Calculated properties

The reaction Ta-O + HBr → Ta-Br + H-O of one molecule with one Ta-O bond in amorphous Ta2O5 (at one 2.01 Å bond picked for a low transition state, with the attacked Ta bonded to 5 O, and the leaving O to 3 Ta at angles of 100° and 141° to the bond, in the product) was studied in r2SCAN+rVV10 (remark: a learned potential made the glass; the attacked bond doesn't fully break), where its distance from the attacked Ta to the leaving O equals 2.24 Å, its distance from the attacked Ta to the molecule's Br equals 2.65 Å, its distance from the molecule's Br to the transferred H equals 1.94 Å and its distance from the leaving O to the transferred H equals 1.01 Å.